{"formula": "copper silicide (Cu₇Si₂)", "sg": "#63", "case": "(001) face, slab: large", "xc": "r2SCAN meta-GGA", "E_ads(H) from r2SCAN [eV]": 0.26}
{"formula": "Rh₄CuCd₅ intermetallic", "sg": "#83", "case": "(130) face, slab: large", "xc": "r2SCAN meta-GGA", "E_ads(H) from r2SCAN [eV]": -0.74, "CH₃ adsorption energy (r2SCAN) [eV]": 0.61, "atomic hydrogen adsorption energy minus CH₃ adsorption energy from the r²SCAN meta-GGA [eV]": -1.35}